Task: estimate the linear response in PBEsol result for ThP (space group Fm-3m).
Answer: electron-phonon coupling constant λ 0.31

Q: What does linear response in PBEsol give for RbCaAg2Te4 (space group I4mm)?
A: The electron-phonon coupling constant λ is 0.32.